formula & system & method & result \\
\hline
gas-phase protolysis transition state [Ga(CH3)3···(CH3)2NNH2]‡ leading to Ga(CH3N(CH3)NH)(CH3)2 + CH4 & on the S = 0 spin surface & ωB97X-D3(BJ) & bond-breaking Ga···C distance 2.25 angstrom; Mayer bond order of the scissile gallium–carbon bond 0.52; bond-breaking H···N distance 1.33 angstrom; Mayer bond order of the scissile hydrogen–nitrogen bond 0.37; length of the developing gallium–nitrogen bond 2.01 angstrom; Mayer bond order (MBO) of the Ga–N bond being formed 0.60 \\
GaH$_2$(C$_2$H$_5$)···BH$_2$CH$_2$CH$_3$ product complex formed by gas-phase ligand exchange between GaH(C$_2$H$_5$)$_2$ and BH$_3$ & singlet state & ωB97X-D3(BJ) & scissile Ga–C bond distance 3.40 angstrom; Mayer bond order of the reaction's scissile Ga–C bond 0.00; scissile B–H bond distance 1.31 angstrom; Mayer bond order of the reaction's scissile B–H bond 0.52; d(Ga–H) for the bond formed by the reaction 1.77 angstrom; MBO of the Ga–H bond that forms in the reaction 0.43 \\